We ran PBEsol+DMFT on TiNbAl6 (space group P4/mmm) and found that its long-time d-shell moment in the paramagnet (maximum over sites) is 0.190 μ_B, its maximum instantaneous local moment of a d shell is 1.721 μ_B and its quasi-particle mass in units of the bare band mass is 1.103.

We ran PBEsol+DMFT on a Ni dopant on a Rh site (site 2 of 5) in MoFeRh<sub>14</sub> (space group P4/mmm, tetragonal) (1 in 28) and found that its long-time d-shell moment in the paramagnet (maximum over sites) is 2.543 μ_B and its maximum instantaneous local moment of a d shell is 2.827 μ_B.

We ran PBEsol+DMFT on Mg substituting for Mo in VMoO5 (space group P4/n) (1 in 4) and found that its long-time d-shell moment in the paramagnet (maximum over sites) is 0.010 μ_B and its maximum instantaneous local moment of a d shell is 1.479 μ_B.

We ran PBEsol+DMFT on a (10-10)-oriented film of FePt<sub>2</sub> (about 13 Å thick, with Cr for the outermost Fe) and found that its long-time d-shell moment in the paramagnet (maximum over sites) is 3.972 μ_B and its maximum instantaneous local moment of a d shell is 4.122 μ_B.

When a neutral missing Ni atom (site 2 of 2) in CaNi<sub>2</sub>RuO<sub>6</sub> (space group R3, rhombohedral) (40-atom cell) is calculated with PBEsol+DMFT, the long-time d-shell moment in the paramagnet (maximum over sites) is 2.238 μ_B and the maximum instantaneous local moment of a d shell is 2.605 μ_B.

When a Zr dopant on a Hf site in VHf<sub>2</sub>TaC<sub>4</sub> (space group R-3m, rhombohedral) (1 in 8) is calculated with PBEsol+DMFT, the long-time d-shell moment in the paramagnet (maximum over sites) is 0.160 μ_B and the maximum instantaneous local moment of a d shell is 1.746 μ_B.

When YV<sub>6</sub>Sn<sub>6</sub> (space group P6/mmm, hexagonal) is calculated with PBEsol+DMFT, the long-time d-shell moment in the paramagnet (maximum over sites) is 0.282 μ_B and the maximum instantaneous local moment of a d shell is 1.947 μ_B.

We ran PBEsol+DMFT on CaV<sub>2</sub>O<sub>5</sub> (space group P2<sub>1</sub>/m, monoclinic) and found that its long-time d-shell moment in the paramagnet (maximum over sites) is 0.999 μ_B and its maximum instantaneous local moment of a d shell is 1.580 μ_B.

When a Ti dopant on a vanadium site in Ca<sub>2</sub>VO<sub>3</sub> (space group C2/m, monoclinic) (1 in 8) is calculated with PBEsol+DMFT, the long-time d-shell moment in the paramagnet (maximum over sites) is 2.916 μ_B and the maximum instantaneous local moment of a d shell is 2.991 μ_B.

We ran PBEsol+DMFT on Ga substituting for Si in YMo2Si2C (space group P4/mmm) (1 in 16) and found that its long-time d-shell moment in the paramagnet (maximum over sites) is 0.141 μ_B and its maximum instantaneous local moment of a d shell is 1.719 μ_B.

When the (0001) surface of Mn (space group P63/mmc) (4.0 Å film) is calculated with PBEsol+DMFT, the long-time d-shell moment in the paramagnet (maximum over sites) is 0.578 μ_B, the maximum instantaneous local moment of a d shell is 2.200 μ_B and the quasi-particle mass in units of the bare band mass is 1.643.

When a Nb dopant on a Sc site (8-fold site) in Sc<sub>3</sub>Zn<sub>2</sub>In (space group P4/mmm, tetragonal) (1 in 12) is calculated with PBEsol+DMFT, the long-time d-shell moment in the paramagnet (maximum over sites) is 0.214 μ_B and the maximum instantaneous local moment of a d shell is 1.831 μ_B.